Formula, Space group, Case, Method, Remark, Result
monoclinic Ti₃CN₂, C2/m, -, LAK, doubtful: it includes the strain energy of another functional's geometry, heat of formation -1.56 eV atom⁻¹
tetragonal MoGeSi, I4mm, -1.5% uniaxial strain parallel to [001], PBEsol, -, mean ε_trans 0.290 %